compound & theory & remark & thermochemical threshold energy at 0 K [eV] \\
\hline
gas-phase dissociative electron attachment e⁻ + AlH2(NMe3) → AlH(NMe3) + H⁻ & r2SCAN-D4//ωB97X-D3(BJ) & not checked against measurements & 2.08 \\
Ba–Br bond cleavage on electron attachment to gas-phase BaBr giving Br⁻ and neutral Ba & B2GP-PLYP-D3(BJ)//ωB97X-D3(BJ) & not checked against measurements & 0.93 \\
gas-phase dissociative electron attachment e⁻ + SbH2(tBu) → SbH2⁻ + tBu & ωB97M-V//ωB97X-D3(BJ) & not checked against measurements & 0.72 \\
gas-phase dissociative electron attachment e⁻ + ZrPhCl3 → ZrCl3⁻ + Ph & PBE0-D3(BJ)//ωB97X-D3(BJ) & not checked against measurements; a ground state's spin is unsure & 2.07 \\